- Ir(C2H4)2Cp adsorbed on Ir(111) precovered with 3.7 NH per nm², periodic surface cell of 1.61 square nanometres: r2SCAN+rVV10//rev-vdW-DF2 (remark: the same calculation in rev-vdW-DF2 missed its lab check on clean surfaces; the layer has a lower arrangement that the search missed; the search may have missed a lower arrangement of the layer) formation energy (against Ir(C2H4)2Cp(g)) -1.14 eV
- AlH3I adsorbed on Al/Cu-terminated θ-CuAl2(101): rev-vdW-DF2 (remark: this method missed its lab check) formation energy (against Al(s), HI(g) and H2(g)) -1.63 eV
- interstitial F in amorphous In-Ga-Zn oxide (In:Ga:Zn = 1:4:1), at a site where it rests at charge -1 as a fluoride ion, with F bonded to Ga at 1.84 Å, Ga at 2.19 Å, Fermi level at the conduction band minimum, against ½F2: HSE06 (relaxed in HSE06) (remark: a learned potential made the glass; not checked against measurements; one site in one model; includes a lasting rearrangement of the glass) formation energy (charge -1) -3.28 eV
- C_Si defect near the SiO₂/4H-SiC interface, polar-face model 3, 0.8 Å into the 4H-SiC from interface 1, the Si face, (0001), of 4H-SiC against SiO2, at a site bonded to 3 C + 1 O, Fermi level at the VBM of 4H-SiC, against graphite and Si: HISS (remark: one site in one model; not checked against measurements) formation energy (charge +1) 5.39 eV, formation energy (charge 0) 5.69 eV, formation energy (charge -1) 8.54 eV, formation energy (charge -2) 12.08 eV
- SiH₃SiH₂SiH₂* on Co/Si-terminated CoSi(100) bearing 3.2 pre-adsorbed N,N′-dimethylacetamidinate (Me-amd) ligands per nm², 1.56 nm² cell, Me-amd: N,N'-dimethylacetamidinate: RPBE//rev-vdW-DF2 (remark: the same calculation in rev-vdW-DF2 missed its lab check on clean surfaces; the layer has a lower arrangement that the search missed) formation energy (against SiH4(g) and H2(g)) 1.15 eV
- interstitial O near the interface of amorphous Al2O3 on amorphous In3GaZn2O8, 6.2 Å into the amorphous In3GaZn2O8 from interface 2, bonded to 1 In + 2 O at charge +2, bonded to 2 In + 1 Zn at charge -2, Fermi level at the VBM of amorphous In3GaZn2O8, against O2 molecules: DFT-r2SCAN (remark: one site in one model; the defect moves or rebonds away from this site; its depth differs with its charge; not checked against measurements) formation energy (charge -1) 1.25 eV
- interstitial-type In defect near the boundary of non-crystalline HfO₂ on non-crystalline InGaZn₄O₇, 2.7 Å into the amorphous HfO2 from interface 1, bonded to 5 O at charge +3, bonded to 2 Hf + 3 O at charge +1, Fermi level at the VBM of amorphous InGaZn4O7, against tetragonal In: DFT-r2SCAN (remark: one site in one model; not checked against measurements) formation energy (charge +1) -0.67 eV
- TaH(NH3)Cp2 adsorbed on N-terminated ε-TaN(10-11): RPBE//rev-vdW-DF2 (remark: the same calculation in rev-vdW-DF2 missed its lab check; an adsorbate's ring lies on the surface, and has nearly left its metal) formation energy (against Ta(s), CH4(g), NH3(g) and H2(g)) 11.31 eV
- Ga on Al's site near the interface of Al2O3 on Al0.25Ga0.75N(0001), 2.8 Å into the amorphous Al2O3 from interface 1, the Ga face, (0001), of Al0.25Ga0.75N against Al2O3, at a site bonded to 6 O, Fermi level at the VBM of Al0.25Ga0.75N, against α-Ga and fcc Al: HISS (remark: one site in one model; a hybrid's energy for a metal is a doubtful reference; not checked against measurements) formation energy (charge 0) 3.40 eV
- CCCHCO/Rh(100): rev-vdW-DF2 (remark: this method missed its lab check) formation energy (against CH4(g), H2O(g) and H2(g)) 4.79 eV
- ZrCp2 adsorbed on Al-terminated D023-ZrAl3(110): RPBE//rev-vdW-DF2 (remark: the same calculation in rev-vdW-DF2 missed its lab check) formation energy (against Zr(s), CH4(g) and H2(g)) 11.34 eV